Calculated properties

Q: What does r²SCAN give for the recoil ejection of H from the surface of (110) face of silicon with every top atom singly terminated by hydrogen and a subsequent HCl loading of 1.6 nm⁻² (H coordinated to 1 Si of the surface, topmost atom 1.12 Å higher, H kicked straight out along the normal, lateral cell area 1.25 nm², 0 K)?
A: The bond length d_H–Si to the substrate before the impulse is 1.48 Å and the atoms-in-molecules (AIM) charge on the kicked H before the impulse is -0.61 e.